First-principles data

Al3Rh2Mn (P4/mmm), (110)-plane biaxial strain: +2% | GGA-PBEsol | lowest zone-center optical phonon frequency (negative if imaginary) 110.5 cm^-1
AlCu2Ni (F-43m), cell parameters taken from PtCu2Al | r²SCAN | lowest zone-center optical phonon frequency (negative if imaginary) 129.5 cm^-1
cubic SnO2 (Pa-3), +0.75% shear deformation between [110] and [001] | r²SCAN | lowest zone-center optical phonon frequency (negative if imaginary) 108.0 cm^-1
Pt7Ag (Fm-3m) | r²SCAN | lowest zone-center optical phonon frequency (negative if imaginary) 86.28 cm^-1
Y3InN (Pm-3m) | AM05 | lowest zone-center optical phonon frequency (negative if imaginary) 113.5 cm^-1
SnZrS3Te (P3m1) | optB88-vdW | lowest zone-center optical phonon frequency (negative if imaginary) 22.71 cm^-1
SnCdPb4Se6 (P-3m1) | r²SCAN | lowest zone-center optical phonon frequency (negative if imaginary) 25.54 cm^-1
AgY2Si (Amm2) | HSE03 | lowest zone-center optical phonon frequency (negative if imaginary) 108.6 cm^-1
NbAuAl2 (P4/mmm) | rev-vdW-DF2 | lowest zone-center optical phonon frequency (negative if imaginary) 58.49 cm^-1
orthorhombic tridymite (SiO2) (C2221), +2% biaxial strain in the (100) plane | GGA-PBEsol | lowest zone-center optical phonon frequency (negative if imaginary) 11.13 cm^-1
MgTiPtCu (F-43m) | HSE | lowest zone-center optical phonon frequency (negative if imaginary) 87.28 cm^-1
PtPdCd2Ca (Cmcm) | GGA-PBEsol | lowest zone-center optical phonon frequency (negative if imaginary) 23.90 cm^-1
LuBrI2 (P2_1/m) | PET-OMat-S (machine-learned potential) (remark: doubtful: it relaxed to a cell whose proportions differ from the given one's by over 8%) | lowest zone-center optical phonon frequency (negative if imaginary) 10.77 cm^-1
CdTlAsSe (R3m) | PET-OMat-S (machine-learned potential) | lowest zone-center optical phonon frequency (negative if imaginary) 29.32 cm^-1
In4O4I3Br (Cm) | SevenNet-0+D3(BJ) (machine-learned potential) | lowest zone-center optical phonon frequency (negative if imaginary) -43.34 cm^-1
InCuPt2 (Fm-3m) | GGA-PBEsol | lowest zone-center optical phonon frequency (negative if imaginary) 94.60 cm^-1